First-principles data

According to r²SCAN+rVV10, a N3≡Si• dangling bond near the Si3N4/GaN polar-face interfaces (5.1 Å into the amorphous Si3N4 from interface 2, the N face, (000-1), of GaN against Si3N4, total charge 0, reaction: among the atoms of Si-H + NH3, a step that breaks Si-H, Si-H and N-H and forms Si-H, Si-H and H-N) (remark: one path at one site in one model; not checked against measurements) has an energy change of the reaction (products minus reactants) of 0.00 eV.
According to optB88-vdW//rev-vdW-DF2, O adsorbed on the Rh(111) surface with 1.9 preadsorbed EtCp ligands per nm² (1.57 nm² cell) (remark: the same calculation in rev-vdW-DF2 missed its lab check on clean surfaces) has a formation energy referenced to gas-phase H2O and H2 of 0.20 eV.
At the r²SCAN+rVV10 level, the polar Pca2₁ phase of Hf0.5Zr0.5O2 with 12.5 cat.% Gd and 12.5 cat.% Ta (stress-free, one quasi-random Hf12Zr12Gd4Ta4O64 cell, uniform polarization reversal through the tetragonal structure) (remark: 4f levels left out) shows a transition-state volume per cation of 34.32 Å³ and a computed band-gap energy (at the transition state) of 4.3 eV.
At the r²SCAN+rVV10//rev-vdW-DF2 level, the surface reaction AlH(CH3)2Br* + TaBr4* ⟶ Al(CH3)2Br* + TaHBr4* on the Al-terminated Al3Ta(110) slab (remark: this method puts whole depositions too far uphill) shows a reaction energy with each species adsorbed separately of -0.13 eV.
At the DFT (r2SCAN) level, interfacial Ni in the Cu(111)/Ti-TiN(111) coincidence interface (Ti-terminated TiN) (most stable interstitial site, one solute atom per 0.66 nm², matched at 4:3 surface cells, rotated by 30°, TiN strained by -2.4% and -2.4%) (remark: not checked against measurements; an idealized interface, with no sites tried inside the TiN) shows a dopant or impurity segregation energy, bulk Cu substitutional site as zero (negative if trapped) of 0.78 eV.
According to rev-vdW-DF2//r²SCAN+rVV10, HfCl4 adsorbed on clean Mo(110) (1.12 nm² cell) (remark: this method missed its lab check on desorption) has a molecular E_ads, negative for exothermic adsorption of -2.88 eV.
According to a collision-limit estimate on r²SCAN-D4//PBE0-D3(BJ), the gas-phase reaction Sn(thd)2 → Sn(thd) + thd (thd: 2,2,6,6-tetramethyl-3,5-heptanedionato) (remark: not checked against measurements) has an upper-bound log10 k(p→∞) at 200 °C, with k in s⁻¹ of -17.9, an upper-bound log10 k(p→∞) at 300 °C, with k in s⁻¹ of -11.0 and an upper-bound log10 k(p→∞) at 400 °C, with k in s⁻¹ of -6.1.
At the B3LYP-D4/C-PCM with no outer waters level, [B(C2H4NO2)(OH)2]⁰(aq) (tetrahedral, singlet, ligand bound by 1 amine N and 1 carboxyl O; ligand, in any protonation state: glycinate) shows a highest harmonic vibrational frequency of 3826 cm^-1.
According to r²SCAN+rVV10, an isolated slab with 4 metal-atom layers built from bulk ferroelectric Pca21 HfO2 in the (011) orientation (polar axis c, 1×2 cell, with 1 × (O²⁻ added on the positive face and O²⁻ taken off on the negative face) per 74 Å² cell, faces named by its polarization as cut) (remark: not checked against measurements; the film left that phase as it relaxed, and what it became depends on the search) has an interlayer relaxation between cation layers 1 and 2 relative to the bulk (numbered from the positive polar surface) of -43.0 %, an interlayer relaxation between cation layers 2 and 3 relative to the bulk (numbered from the positive polar surface) of 39.1 % and an interlayer relaxation between cation layers 3 and 4 relative to the bulk (numbered from the positive polar surface) of -25.5 %.
According to hybrid DFT (HSE06), Li-P co-doped wurtzite AlN with 8.33% Li and 8.33% P on the cation sites (stress-free, one quasi-random Al40Li4P4N48 cell) (remark: the same calculation in r2SCAN+rVV10 missed its lab check) has an ε∞ perpendicular to c of 4.21 and an extraordinary component of the high-frequency dielectric tensor, E ∥ c of 4.41.
At the r²SCAN (VASP) level, Ti on Ga's site at the antiphase boundary on (110) in gallium antimonide (GaSb) [F-43m] (charge +1) (remark: not checked against measurements) shows a segregation energy at the site closest to the fault plane (negative = bound) of 0.406 eV and an E_seg at the most stable site near the fault, negative for binding of -0.018 eV.
At the r²SCAN+rVV10 level, MeOH adsorbed on hydroxylated β-Ga2O3(010), with 5.8 terminal OH and 5.8 bridging OH per nm² (coverage 0.73 per nm², intact) shows a Bader charge on the adsorbate (net, positive for electron loss) of 0.04 e and a vacuum energy level shift on adsorption of -0.28 eV.